Calculations on orthorhombic tungsten nitride (W3N8) (space group Cmmm, #65) (under biaxial strain of +1% in the (100) plane) with SCAN yield an electronic density of states near the Fermi level (within about 0.4 eV) of 0.764 states/eV per atom. With rVV10, we obtain for trigonal AlB2As3 (space group P3m1, #156) (under biaxial strain of +1.6% in the (0001) plane) an electronic density of states near the Fermi level (within about 0.4 eV) of 0.235 states/eV per atom, a strain energy Es of 7.571 meV atom⁻¹ and an avg. in-plane stress (+ = tension) of 4.015 GPa.